{"formula": "interstitial O near the interface of amorphous La2O3 on amorphous SiO2", "case": "5.3 Å into the amorphous La2O3 from interface 1, bonded to 3 La + 1 O at charge +2, bonded to 4 La at charge -2", "xc": "DFT-HSE06", "remark": "one site in one model", "M_tot (spin) for charge state +1 [μ_B]": 1, "shortest bond length of the O atom, to O, charge state +1 [Å]": 1.459, "IAO charge of the O atom, charge state +1 [e]": -0.40, "largest local magnetic moment by Hirshfeld analysis, on O, charge state +1 [μ_B]": 0.47}
{"formula": "F on O's site in amorphous In-Ga-Zn oxide (In:Ga:Zn = 2:1:1)", "case": "at an O site originally bonded to Zn at 1.94 Å, In at 2.12 Å, In at 2.14 Å, In at 2.19 Å", "xc": "DFT-HSE06", "remark": "a learned potential made the glass; not checked against measurements; one site in one model", "Fermi level, counted upwards from the conduction band minimum, at which the ion takes two electrons and parts into a neutral O vacancy and a distant ion (charge +1) [eV]": 0.65}
{"formula": "non-crystalline In–Ga–Zn oxide with [In]:[Ga]:[Zn] = 1:3:6", "case": "O atom (bonded to 2 Ga and 1 Zn; 3.59 Å from the defect) at an O vacancy (charge 0; the missing O was bonded to 1 Ga and 3 Zn; nearest metals Ga at 1.6 Å, Zn at 1.6 Å, Zn at 2.1 Å, Zn at 2.4 Å and Ga at 3.4 Å)", "xc": "DFT-r2SCAN", "remark": "such values missed their lab check; a learned potential made the glass", "C_Q(¹⁷O) [MHz]": 3.96, "electric-field-gradient (EFG) asymmetry η": 0.82}
{"formula": "amorphous indium zinc oxide with an atomic In:Zn ratio of 1:2", "case": "O atom (bonded to 3 In and 1 Zn; 3.57 Å from the defect) at interstitial H (charge +1; as a hydroxyl; nearest metals Zn at 2.3 Å, Zn at 2.5 Å, In at 2.7 Å, In at 2.7 Å and In at 2.7 Å)", "xc": "DFT-r2SCAN", "remark": "not checked against measurements; a learned potential made the glass; without the cell's charged background, about 0.2 eV higher per unit of positive charge; with the core hole its sign may differ", "initial-state ΔBE(O 1s) vs. the O mean in the defect-free film [eV]": 0.38, "initial-state O 1s core-level binding energy shift relative to the same atom in the defect-free structure [eV]": 0.13}